HISS predicts that trigonal Mg2Cd2S3Te (P3m1) has a calculated widest gap in the density of states around E_F of 1.394 eV and a calculated energy of the lowest unoccupied state relative to the highest occupied state of 1.394 eV.
r²SCAN predicts that trigonal HfLi3AuHg (P3m1) has an E_form of -0.27 eV/atom.